Computed values

We ran PBEsol on PbSn5Se6 (C2/m) and found that its volume is 26.6 Å³ per atom. We ran r²SCAN+rVV10 on substitutional Te on the Br site in Ba2HgO2Br2 (C2/m) (1 of 8 replaced) and found that its net spin moment of the cell is 1 μB and its largest spin moment on one atom is 0.590 μB. When Tl2HgSe2 (010) (Pbam) (slab thickness = 17.1 Å) is calculated with HISS, the calculated band gap is 1.37 eV. When Mg2YCu9 (C2/m) is calculated with r²SCAN+SOC, the density of states within about 0.4 eV of the Fermi level is 0.407 states/eV per atom. When Ti2Co3Si (10-10) (P63/mmc) (slab thickness = 12.4 Å) is calculated with PBEsol, the work function is 4.27 eV. When the (100) surface of H2V2O5 (C2/m) (6.0 Å film) is calculated with HSE06, the largest spin moment on one atom is 0.842 μB. We ran PBEsol on AgCu5 (Amm2) and found that its lowest optical phonon at the zone centre (negative if imaginary) is 78.17 cm⁻¹. When substitutional Hf on the Zr site (site 1 of 2) in ordered Zr0.8Ti0.2C (C2/m) (1 of 12 replaced) is calculated with PET-OMat-S (machine-learned potential), the substitution energy is -0.19 eV. When a neutral native Ga interstitial in ScZnGa5 (P4/mmm) (28-atom simulation cell) is calculated with HISS, the density of states within about 0.4 eV of the Fermi level is 0.280 states/eV per atom. We ran PBEsol on Ir3Zn7 (100) (C2/m) (slab thickness = 20.0 Å) and found that its density of states within about 0.2 eV of the Fermi level is 0.328 states/eV per atom. We ran MACE-MPA-0 (machine-learned potential) on LiCd2GaSe3S (Cm) and found that its volume is 26.2 Å³ per atom. When a neutral vacant O site in La3ZnO (Imma) (30 atoms per supercell, pure elements as reference) is calculated with PBEsol, the formation energy is 6.75 eV.